Simulation summary

* indium sulphide [R-3m]: optB86b-vdW energy of formation -0.67 eV per atom [measured: In2S3 (I41/amd): formation enthalpy -355.8 kJ/mol (298 K)]
* ordered Ta0.75Nb0.25Pd2 [C2/m]: revTPSS (remark: doubtful: it includes the strain energy of another functional's geometry) energy of formation -0.46 eV per atom